We ran Boltzmann equation in PET-OMat, on a structure that the potential relaxed and DFT didn't on Mn3Fe4P6O24 (P-1) (temperature: 300) and found that its direction-averaged lattice thermal conductivity at 300 K from the phonon BTE with a machine-learning interatomic potential is 2.08 W m-1 K-1, its κL along the highest-κL direction (BTE, MLIP, 300 K) is 2.33 W m-1 K-1, its min. principal κL (300 K, BTE, MLIP) is 1.69 W m-1 K-1, its anisotropy factor κ_lat(max)/κ_lat(min) at T = 300 K from the BTE with MLIP force constants is 1.38, its average lattice thermal conductivity without isotope scattering at 300 K from the Boltzmann transport equation with a machine-learned interatomic potential is 2.08 W m-1 K-1 and its avg. phonon linewidth/frequency (300 K, BTE, ML potential) is 2.30 %.
When cubic BaF6KLiZn (F-43m) (temperature: 300) is calculated with Boltzmann equation in PET-MAD, on a structure that the potential relaxed and DFT didn't, the direction-averaged lattice thermal conductivity at 300 K from the phonon BTE with a machine-learning interatomic potential is 1.92 W m-1 K-1, the κL along the highest-κL direction (BTE, MLIP, 300 K) is 1.92 W m-1 K-1, the min. principal κL (300 K, BTE, MLIP) is 1.92 W m-1 K-1, the anisotropy factor κ_lat(max)/κ_lat(min) at T = 300 K from the BTE with MLIP force constants is 1.00, the average lattice thermal conductivity without isotope scattering at 300 K from the Boltzmann transport equation with a machine-learned interatomic potential is 1.92 W m-1 K-1 and the avg. phonon linewidth/frequency (300 K, BTE, ML potential) is 6.70 %.